Calculated properties

* third transition state in the aqueous cleavage of the In-O bond of In(OH)2(H2O)-OIn(OH)2(H2O) (a cluster model of In2O3) by oxalic acid, 3 further explicit waters, etchant at 1 mol/L, a path on which the metal first binds the new group; at this point: In-O breaks: ωB97M-V/SMD//B3LYP-D4 Wiberg bond order (WBO) of the indium–oxygen bond to the leaving group 0.09, IAO partial charge of the central In 1.60 e, IAO-derived partial atomic charge on the O being displaced -0.89 e